DFT results

DFT (LDA) predicts that the MoCu (110) surface (space group P4/mmm, tetragonal) (9.1 Å film) has a workfunction of 4.8 eV.
optB86b-vdW predicts that InAl3B2P6 (space group P1, triclinic) has a computed widest gap in the density of states around EF of 0.593 eV and a computed HOMO-LUMO energy gap ΔEHL of 0.593 eV.
HISS predicts that the LaPdP (11-20) surface (space group P63/mmc, hexagonal) (4.2 Å film) (remark: doubtful: it includes the strain energy of another functional's geometry) has a γ_surf of 1.2 J/m^2.
v2-sregTM gives the Pt2GeSi2 (100) surface (space group P21/m, monoclinic) (11.9 Å film) a computed electronic band gap of 0.0 eV.
hybrid DFT (HSE06) predicts that the Nb_Hf[0] defect in AlHfNbO6 (space group P42nm, tetragonal) (36-atom cell) has a mean radial shift ⟨Δr⟩ of the defect's first neighbours (negative if inward) of -0.060 Å and a largest displacement of a host atom of 0.134 Å.
PET-MAD-S 1.6 (machine-learned potential) gives the Al5P3As2 (100) surface (space group C2, monoclinic) (4.4 Å film) a γ_surf of 1.3 J/m^2.
DFT (r2SCAN) gives the V_C[0] defect in Zr4InC2Se (space group P-6m2, hexagonal) (32-atom cell, from the pure elements) an E_f of 3.6 eV.
DFT (r2SCAN) gives the AgZnAsO4 (100) surface (space group I-4, tetragonal) (7.5 Å film) a mean NN distance of 1.798 Å, a slab thickness between the outermost nuclei of 7.097 Å and a shortest nearest-neighbor distance of 1.657 Å.